Computed values

Calculations on a neutral P atom on N's site in H-covered AlN(0001) (H on three top atoms in four, 1.00 nm² cell) with r²SCAN+rVV10 yield a mean length of the P atom's bonds to the host (in the fourth atomic layer) of 2.29 Å and a mean length of the P atom's bonds to the host (in the sixth atomic layer) of 2.18 Å.